First-principles data

the reaction HCHO* → CH2* + O* on Ir(111) precovered with 2.9 PF3 per nm² (1.03 nm² cell) was studied in rev-vdW-DF2 (remark: this method missed its lab check on clean surfaces' barriers), where its activation energy (Ea) relative to the adsorbed reactant state equals 1.03 eV and its coverage-induced shift of the transition-state energy from its clean-surface value, both relative to the gas phase equals 0.05 eV.
the reaction Rh(acac)(cod)* → Rh(cyclo[CH2CH2CHCHCH2CHCHCH])(acac)* + H* on Rh(211) precovered with 1.1 acac per nm² (1.78 nm² cell, acac: acetylacetonate, cod: 1,5-cyclooctadiene) was studied in r²SCAN+rVV10//rev-vdW-DF2 (remark: the same calculation in rev-vdW-DF2 missed its lab check on clean surfaces' barriers; the slab's lower magnetic state isn't used), where its activation energy (Ea) relative to the adsorbed reactant state equals 0.46 eV and its apparent activation barrier, referenced to the gas-phase reactant equals -3.74 eV.